Calculated properties

When GeSb4Se4 (P-3m1) is calculated with r2SCAN+D4, with independent particles, the film's extinction coefficient k at 248 nm is 2.45 and the film's refractive index n at 248 nm is 1.02.

When Bi2Th2O6Se (Pnnm) is calculated with r2SCAN with the gap of HSE06, with independent particles, the film's extinction coefficient k at 248 nm is 1.73 and the film's refractive index n at 248 nm is 2.66.

We ran r2SCAN with the gap of HSE06, with independent particles on SrLa2Se4 (I-42d) and found that its film's extinction coefficient k at 248 nm is 1.61 and its film's refractive index n at 248 nm is 2.84.

We ran r2SCAN, with independent particles on ScMgRuB6 (Pbam) and found that its film's extinction coefficient k at 248 nm is 1.85 and its film's refractive index n at 248 nm is 2.10.